Task: estimate the r2SCAN+rVV10 result for Cd1 Na2 Sn1 in P63/mmc.
Answer: calculated density 4.31 g/cm^3, ΔE vs. competing phases -52 meV atom⁻¹, crystal binding energy relative to isolated atoms 2.03 eV per atom and density of states at the Fermi level 0.07 per eV per atom

Q: What does DFT (r2SCAN) give for ScCoH6 in C2/m?
A: The E_f is -0.27 eV per atom.

Q: What does DFT (r2SCAN) give for Co1 H6 K2 in I4/mmm?
A: The Bader charge on H is -0.38 e.

Task: estimate the DFT-PBEsol result for Al1 C1 Cr1 Mn1 in P63mc.
Answer: maximum magnetic moment on an individual atom 1.53 Bohr magnetons, volume magnetization μ0M 0.52 T, magnitude of the spin polarization at the Fermi level 55 % and energy of the lowest non-ferromagnetic order relative to the ferromagnetic state 11 meV per magnetic atom

Q: What does hybrid DFT (HSE06) give for Be1 S7 Tm4 in P63 (remark: 4f levels left out)?
A: The computed VBM–CBM gap is 2.30 eV.

Q: What does hybrid DFT (HSE06) give for zinc blende aluminium phosphide?
A: The E_f is -0.74 eV per atom.
Experimentally, it has a formation enthalpy of -166.5 kJ/mol (single crystal, 298 K).

Task: estimate the DFT-PBE result for H2 O5 Si3 in I-4.
Answer: E_f -2.06 eV per atom

Task: estimate the DFT-PBE result for ordered MgTe0.5S0.5 in Pna21.
Answer: magnetization M 0.00 μ_B/atom

Q: What does DFT-PBE give for K1 O2 Sb1 in C2/c?
A: The magnetization M is 0.00 μ_B/atom.

Task: estimate the r2SCAN+rVV10 result for Cl8 F55 I1 Sn16 in Pm.
Answer: E_f -2.44 eV per atom

Q: What does DFT-PBE give for dysprosium sesquiselenide in Pnma (remark: 4f moments left out)?
A: The magnetization M is 0.00 μ_B/atom.

Task: estimate the DFT (r2SCAN) result for B3 Ta1 in R-3m.
Answer: magnetization M 0.00 μ_B/atom

Q: What does r2SCAN+U give for BiFeO3 in I213?
A: The computed Eg (direct) is 2.35 eV.

Q: What does DFT (r2SCAN) give for Al1 Mg1 N3 Si1 in Cc?
A: The mean atomic volume is 10.5 Å³/atom.

Task: estimate the hybrid DFT (HSE06) result for Pt3 Sb4 Th3 in I-43d.
Answer: computed VBM–CBM gap 1.35 eV

Q: What does DFT (r2SCAN) give for As2 Si1 Ti2 Zr3 in Cmcm?
A: The magnetization M is 0.00 μ_B/atom.